First-principles data

Ti2SiGe (space group C2/m) | LDA (remark: doubtful: it includes the strain energy of another functional's geometry) | ΔHf: -0.58 eV per atom
BiTaNbGe2Sb (space group Imm2) | PBEsol | ΔHf: -0.23 eV per atom